orthorhombic Sc<sub>3</sub>BiTe<sub>2</sub> (space group Immm, #71), (001) slab, 18.6 Å thin film
functional: DFT (r2SCAN)
density of electronic states g(E) within roughly 0.2 eV on either side of the Fermi level: 0.761 states/eV per atom

GeSi2C3 (space group Cm)
functional: B1WC
calculated largest gap near E<sub>F</sub>: 1.268 eV
calculated E<sub>gap</sub> (HOMO-LUMO): 1.268 eV

SrSiAs2O8, (100) film, about 12 Å thick (on the ordered crystal's own axes)
functional: HISS
valence band maximum below the vacuum level: 8.26 eV

tetragonal Ca<sub>2</sub>AlO<sub>4</sub> (space group I4/mmm, #139), neutral aluminum vacancy, 35-atom supercell
functional: DFT (r2SCAN)
average outward relaxation of the first-neighbor shell around the defect: 0.201 angstrom
largest atomic shift in the host crystal: 0.592 angstrom

tetragonal HoAu<sub>2</sub> (space group I4/mmm, #139), (001) slab, 9.0 Å thin film
functional: DFT-PBEsol
workfunction: 4.64 eV

tetragonal SrRhSn (space group P4/nmm, #129), neutral rhodium vacancy, relative to the pure elements, supercell of 24 atoms
functional: MACE-MPA-0 (machine-learned potential)
formation energy E<sub>f</sub>: 0.82 eV

Ta2NbW3C6 (space group Cm), neutral W vacancy (site 3 of 3), 24-atom cell
functional: GAM
density of electronic states g(E) within roughly 0.4 eV on either side of the Fermi level: 0.483 states/eV per atom

orthorhombic barium metatitanate (space group C222<sub>1</sub>, #20), hydrogen incorporated on the oxygen sublattice (site 5 of 5), site fraction 1/18
functional: DFT (r2SCAN)
cell length a: 5.755 angstrom
unit-cell edge length b: 9.939 angstrom
unit-cell parameter c: 13.99 angstrom
⟨d<sub>NN</sub>⟩ (dopant site, 2-fold coordination): 2.176 angstrom
ΔV/V (per-atom volumes): 0.141 %